r²SCAN run on Ir2NdB2 in Fddd finished: formation energy per atom = -0.83 eV per atom
r2SCAN+rVV10 run on Np3K2RbS8 in Cm finished: formation energy per atom = -1.62 eV per atom
r²SCAN run on LaMgSn in I4/mmm finished: formation energy per atom = -0.71 eV per atom
r2SCAN+rVV10 run on Bi5Pt2Ba12 in C2/m finished: formation energy per atom = -0.92 eV per atom
r²SCAN run on GaZn6Mg in Pmm2 finished: formation energy per atom = 0.02 eV per atom
r²SCAN run on AuHf4SiC2 in P-6m2 finished: formation energy per atom = -0.82 eV per atom
r²SCAN run on ZnNi3La4 in Pmm2 finished: formation energy per atom = -0.26 eV per atom
r2SCAN+U run on Np3BaK4O12 in Im-3m finished: formation energy per atom = -2.80 eV per atom